trigonal RbMgInBr$_{6}$ (space group P$\bar{3}$1c) by r²SCAN+rVV10 -> average Bader charge of Rb 0.87 e, average Bader charge of Mg 1.71 e, average Bader charge of In 1.55 e, average Bader charge of Br -0.69 e
tetragonal Hf$_{3}$Te$_{2}$ (space group I4/mmm) by r²SCAN+rVV10 -> average Bader charge of Hf 0.73 e, average Bader charge of Te -1.09 e
monoclinic Sr$_{2}$YFe$_{2}$GaO$_{7}$ (space group Cc) by r²SCAN+U -> average Bader charge of Sr 1.60 e, average Bader charge of Y 2.20 e, average Bader charge of Fe 1.35 e, average Bader charge of Ga 1.86 e, average Bader charge of O -1.42 e
rhombohedral Li$_{2}$PbSnBr$_{6}$ (space group R3) by r²SCAN+rVV10 -> average Bader charge of Li 0.91 e, average Bader charge of Pb 1.22 e, average Bader charge of Sn 1.21 e, average Bader charge of Br -0.71 e
W7Co6 (space group R-3m) by r2SCAN meta-GGA -> average Bader charge of W 0.37 e, average Bader charge of Co -0.43 e
monoclinic LaAg$_{2}$Br$_{5}$ (space group C2/c) by r²SCAN+rVV10 -> average Bader charge of Ag 0.52 e, average Bader charge of La 2.01 e, average Bader charge of Br -0.61 e
C32H28CaO14PbS4 (space group C2/m) by r²SCAN+rVV10 -> average Bader charge of Ca 1.67 e, average Bader charge of Pb 1.45 e, average Bader charge of H 0.10 e, average Bader charge of C 0.15 e, average Bader charge of O -1.32 e, average Bader charge of S 1.96 e
hexagonal Ti$_{10}$Si$_{3}$As$_{3}$ (space group P$\bar{6}$2m) by r2SCAN meta-GGA -> average Bader charge of Ti 1.12 e, average Bader charge of Si -1.92 e, average Bader charge of As -1.80 e
monoclinic Ca$_{6}$SeS$_{5}$ (space group C2/m) by r2SCAN meta-GGA -> average Bader charge of Ca 1.52 e, average Bader charge of Se -1.48 e, average Bader charge of S -1.53 e
tetragonal Na$_{2}$UTaO$_{6}$ (space group P4mm) by r²SCAN+U -> average Bader charge of Na 0.90 e, average Bader charge of U 2.86 e, average Bader charge of Ta 2.99 e, average Bader charge of O -1.28 e
tetragonal ScPtAl$_{5}$ (space group P4/mmm) by r2SCAN meta-GGA -> average Bader charge of Sc 1.30 e, average Bader charge of Pt -4.59 e, average Bader charge of Al 0.66 e
CrMnRhZn (space group F-43m) by r2SCAN meta-GGA -> average Bader charge of Cr 0.58 e, average Bader charge of Mn 0.46 e, average Bader charge of Rh -1.08 e, average Bader charge of Zn 0.03 e
BaLa2O4 (space group Fd-3m) by r2SCAN meta-GGA -> average Bader charge of Ba 1.54 e, average Bader charge of La 2.08 e, average Bader charge of O -1.42 e
monoclinic Li$_{3}$V$_{2}$(PO$_{4}$)$_{3}$ (space group P2$_{1}$/c) by r²SCAN+U -> average Bader charge of Li 0.91 e, average Bader charge of V 2.07 e, average Bader charge of P 3.90 e, average Bader charge of O -1.55 e
Mn2Ni9As (space group P4/mmm) by r2SCAN meta-GGA -> average Bader charge of Mn 0.69 e, average Bader charge of Ni -0.13 e, average Bader charge of As -0.22 e
tetragonal Ca$_{2}$SnO$_{4}$ (space group P4$_{2}$/ncm) by r2SCAN meta-GGA -> average Bader charge of Ca 1.59 e, average Bader charge of Sn 2.56 e, average Bader charge of O -1.43 e
Ba3MnNpS6 (space group R-3c) by r²SCAN+rVV10 -> average Bader charge of Ba 1.48 e, average Bader charge of Mn 1.25 e, average Bader charge of Np 1.98 e, average Bader charge of S -1.28 e
orthorhombic Ti$_{3}$Rh$_{2}$Cu (space group Cmmm) by r2SCAN meta-GGA -> average Bader charge of Ti 1.40 e, average Bader charge of Rh -1.60 e, average Bader charge of Cu -1.00 e
monoclinic NiAu$_{2}$InO$_{6}$ (space group C2/c) by r²SCAN+U -> average Bader charge of Ni 1.47 e, average Bader charge of Au 1.23 e, average Bader charge of In 1.99 e, average Bader charge of O -0.99 e
triclinic C$_{18}$H$_{6}$Br$_{2}$Cl$_{6}$N (space group P$\bar{1}$) by r²SCAN+rVV10 -> average Bader charge of C 0.11 e, average Bader charge of H 0.11 e, average Bader charge of N -1.28 e, average Bader charge of Br -0.04 e, average Bader charge of Cl -0.22 e
orthorhombic ZrAgZnIn (space group Pmmm) by r2SCAN meta-GGA -> average Bader charge of Zr 1.36 e, average Bader charge of Ag -0.69 e, average Bader charge of Zn -0.35 e, average Bader charge of In -0.32 e
rhombohedral K$_{3}$Ce$_{3}$ThSe$_{8}$ (space group R$\bar{3}$m) by r²SCAN+rVV10 -> average Bader charge of K 0.81 e, average Bader charge of Ce 1.82 e, average Bader charge of Th 2.24 e, average Bader charge of Se -1.27 e
monoclinic Y$_{6}$BiSb$_{5}$ (space group C2/m) by r²SCAN+rVV10 -> average Bader charge of Y 1.73 e, average Bader charge of Bi -1.65 e, average Bader charge of Sb -1.75 e
cubic Y$_{4}$CrGa$_{12}$ (space group Im$\bar{3}$m) by r2SCAN meta-GGA -> average Bader charge of Y 1.57 e, average Bader charge of Cr 0.46 e, average Bader charge of Ga -0.56 e
Sr5Pd2Au (space group I4/mcm) by r2SCAN meta-GGA -> average Bader charge of Sr 1.18 e, average Bader charge of Pd -1.77 e, average Bader charge of Au -2.24 e
trigonal Sc$_{3}$RhIr$_{2}$ (space group P$\bar{3}$m1) by r2SCAN meta-GGA -> average Bader charge of Sc 1.62 e, average Bader charge of Rh -1.27 e, average Bader charge of Ir -1.79 e
tetragonal Cs$_{3}$Sr$_{2}$Br$_{2}$Cl$_{5}$ (space group I4/mmm) by r²SCAN+rVV10 -> average Bader charge of Cs 0.88 e, average Bader charge of Sr 1.60 e, average Bader charge of Br -0.83 e, average Bader charge of Cl -0.83 e
K2UTe3O12 (space group R-3m) by r2SCAN meta-GGA -> average Bader charge of K 0.93 e, average Bader charge of U 2.84 e, average Bader charge of Te 3.33 e, average Bader charge of O -1.22 e
Ag2UBr6 (space group R-3) by r²SCAN+U -> average Bader charge of Ag 0.55 e, average Bader charge of U 2.24 e, average Bader charge of Br -0.55 e
triclinic La$_{8}$RuAg$_{2}$C (space group P$\bar{1}$) by r2SCAN meta-GGA -> average Bader charge of La 0.84 e, average Bader charge of Ru -1.85 e, average Bader charge of Ag -1.46 e, average Bader charge of C -1.99 e
orthorhombic In$_{2}$Te$_{3}$ (space group Imm2) by r²SCAN+rVV10 -> average Bader charge of In 0.80 e, average Bader charge of Te -0.53 e
tetragonal Y$_{5}$Sn$_{3}$ (space group I4/mcm) by r2SCAN meta-GGA -> average Bader charge of Y 1.31 e, average Bader charge of Sn -2.19 e